First-principles data

Compound & Symmetry & System & Method & Remark & Result \\
\hline
KMnCl$_3$ & P2$_1$/m, monoclinic & neutral vacant K site (VK), 30-atom supercell & HISS & not the ground state & calculated largest gap near E$_F$ 4.313 eV; calculated HOMO-LUMO gap 0.432 eV; total spin moment m$_s$ of the cell 29 Bohr magnetons; maximum site-projected spin moment 4.513 Bohr magnetons \\
Ir4Ga3Al & P4/mmm & neutral H interstitial, 32-atom cell & hybrid DFT (HSE06) & - & electronic DOS in a window of about ±0.4 eV centered on the Fermi energy 0.203 states/eV per atom \\
Y$_4$CNS$_2$ & P-3m1, trigonal & neutral C-on-S antisite (CS), 32-atom supercell & DFT (r2SCAN) & - & electronic DOS in a window of about ±0.4 eV centered on the Fermi energy 0.179 states/eV per atom \\
Sc$_2$In$_2$GaN$_5$ & R-3m, rhombohedral & neutral vacant In site (VIn), supercell size: 30 atoms, reference: pure elements & BLYP & doubtful: it includes the strain energy of another functional's geometry & defect formation energy 3.09 eV \\
Y2Pt3PdGa2 & P3m1 & - & r2SCAN+SOC & - & electronic DOS in a window of about ±0.4 eV centered on the Fermi energy 0.471 states/eV per atom \\
Zr$_2$NiCu & P2$_1$/m, monoclinic & (100) surface plane, 9.9 Å thin film & vdW-DF-C09 & - & workfunction 3.32 eV \\
In$_2$Al$_3$PAs$_4$ & Cm, monoclinic & - & DFT (PBEsol) & - & lowest optical-branch frequency at the BZ center (negative for an imaginary mode) 48.75 1/cm \\
BaGa$_2$Ge$_2$ & I4/mmm, tetragonal & (100) surface plane, 4.5 Å thin film & HSE12s & - & electronic DOS in a window of about ±0.2 eV centered on the Fermi energy 0.215 states/eV per atom \\